* substitutionally W-doped Σ5 (310)[001] symmetric tilt GB in fcc Cu, tungsten at an areal density of one atom per 0.20 nm² of interface, tensile loading normal to the interface at 0 K, no transverse strain allowed, 40-site bicrystal with a minimum width of 3.6 Å and interfaces 12 Å apart: RPBE (remark: not checked against measurements) relative difference in ideal tensile strength (segregated minus clean boundary) 29.8 %
* Ga DB (3 N back-bonds) with Ge on the Ga site, Si<sub>3</sub>N<sub>4</sub> on polar Al<sub>0.25</sub>Ga<sub>0.75</sub>N, near-interface, site in Al<sub>0.25</sub>Ga<sub>0.75</sub>N, distance to interface 1 = 0.6 Å, Al<sub>0.25</sub>Ga<sub>0.75</sub>N(0001) metal face next to Si<sub>3</sub>N<sub>4</sub>: HSE06 (remark: one site in one model; shallow levels aren't counted) equilibrium charge state with E<sub>F</sub> = E<sub>VBM</sub> of Al<sub>0.25</sub>Ga<sub>0.75</sub>N 2 e, thermodynamically stable charge state at E<sub>F</sub> = E<sub>CBM</sub> in Al<sub>0.25</sub>Ga<sub>0.75</sub>N 0.00 e
* elementary step CH<sub>3</sub>C(CH<sub>3</sub>)NCHCH* + * → CH<sub>3</sub>C(CH<sub>3</sub>)N* + C<sub>2</sub>H<sub>2</sub>* on Al-terminated Ni<sub>2</sub>Al<sub>3</sub>(10-11): harmonic transition-state theory on optB88-vdW//rev-vdW-DF2 (remark: the same calculation in rev-vdW-DF2 missed its lab check on barriers) log10 of the rate constant of the forward reaction in s⁻¹ at 200 °C 6.2, log10 of the rate constant of the forward reaction in s⁻¹ at 300 °C 7.8, log10 of the rate constant of the forward reaction in s⁻¹ at 400 °C 8.9, log10 of the backward rate constant in site⁻¹ s⁻¹ at 300 °C and unit coverages -2.1
* aqueous cleavage of the Ge-Si bond of GeH2-Si on an edge of a ten-atom cage cut from silicon and capped with H, as on a (100) face, with Si elsewhere (a cluster model of SiGe) by HF2⁻, direct reaction in 1 M etchant without forming an adduct, 3 extra explicit solvent waters: LC-ωPBE-D3(BJ)/SMD//B3LYP-D4 (remark: this method missed its lab check) Gibbs free energy of association of the separated reactants into the reactant complex at 25 °C 26.6 kJ/mol, Gibbs energy at 25 °C of the activated complex (forming Ge···F, breaking Ge···Si, transfer of H) minus that of the isolated reactants 172.7 kJ/mol, Gibbs energy ΔG of the post-reactive complex relative to the reactants at infinite separation (25 °C) 53.4 kJ/mol
* solid Eu(C4H14NSi2)3(thf)2 (C4H14NSi2 has SMILES C[SiH](C)[N-][SiH](C)C), P21/c molecular crystal with 4 formula units in the primitive unit cell: rev-vdW-DF2 density ρ 1.327 g/cm³, unique-axis lattice constant 16.262 Å
* CO adsorbed on Ru/Si-terminated CsCl-type RuSi(110) precovered with 12.3 O per nm², 0.97 nm² cell: rev-vdW-DF2 (remark: the surface itself rearranges; the layer rearranges into a lower form than its reference; the search may have missed a lower arrangement of the layer; may include a further rebuilding of the surface) net charge of the adsorbed species by Bader analysis -0.21 e, work function change upon adsorption, ΔΦ 0.28 eV, largest harmonic frequency of the adsorbed species 1979 cm⁻¹
* amorphous multicomponent oxide with In, Ga and Zn cations in a mole ratio of 5:1:6, O atom (bonded to 1 In and 3 Zn at 1.93 to 2.37 Å), melt-quench model no. 7, without defects: r2SCAN with semicore states (remark: such values missed their lab check; a learned potential made the glass) NQCC C_Q for ¹⁷O 3.13 MHz
* 4H-silicon carbide, Ti<sub>Si</sub>–Ga<sub>Si</sub> center, 4H polytype, charge 0, spin 1/2, on the hexagonal site of Si and the quasi-cubic site of Si, about Cs symmetry, nucleus: C with 4 Si at 1.87 to 1.89 Å, 2.99 Å from the atom with the most spin, mean of 2 alike: PBEsol on HSE06 geometries (remark: probably depends on the cell's size) ¹³C isotropic hyperfine parameter a<sub>iso</sub> 1.39 MHz, b(¹³C) (where A∥ = a + 2b) 2.54 MHz, integrated spin magnetization in the atom's Voronoi volume 0.023 electrons
* rutile titania (P4<sub>2</sub>/mnm), Mn<sub>Ti</sub> defect, spin state with total moment 4 μB for defect charge -1 and 5 μB for defect charge -2: HISS (remark: depends on the cell's size; the host also self-traps holes; from an extrapolated curve; such barriers missed their lab check, and real ones can be far lower) hole capture barrier E<sub>b</sub> (classical, CCD, initial charge state q = -2) 0.29 eV
* interstitial N<sub>2</sub> in amorphous In-Ga-O (In:Ga = 1:2), averaged over sites bordering voids: HISS + transition-state theory with r2SCAN prefactors (remark: a learned potential made the glass; not checked against measurements; a lower hop is often missed; one hop doesn't show how mobile it is) log10(Γ/s⁻¹) for N<sub>2</sub> site-to-site hopping via the lowest barrier, q = 0, T = 100 °C -11.7, log10(Γ/s⁻¹) for N<sub>2</sub> site-to-site hopping via the lowest barrier, q = 0, T = 250 °C -4.7, log10(Γ/s⁻¹) for N<sub>2</sub> site-to-site hopping via the lowest barrier, q = 0, T = 400 °C -0.8
* bare Pd(111) following fluorine adsorption, 11.4 × 10¹⁴ cm⁻² F added, reaction HF(g) → F(surface) + 1/2 H2(g), 0.79 nm^2 surface supercell: rev-vdW-DF2//r2SCAN+rVV10 (remark: r2SCAN+rVV10 missed its lab check; a rebuilt layer, which a real surface needn't reach; its electronic state is in doubt; r2SCAN+rVV10's magnetism here may be an artefact) average ΔE of reaction over the coverage range from zero to the present coverage 0.74 eV
* Ru(0001) with no preadsorbed species, loss peak (mostly the umbrella of CH3 bonded to Si) in the infrared difference spectrum (after less before, reacting groups only, field normal to the surface, 20 cm-1 line width) of the step Cl* + SiMe3* → SiMe3Cl (earlier: SiMe3Cl dissociates at its bond to Cl), supercell cross-section 1.0 nm²: r2SCAN+rVV10 (remark: not checked against measurements; the product may have lower forms) loss of infrared intensity per cell, expressed as that of a single line of equal height 1.5 km/mol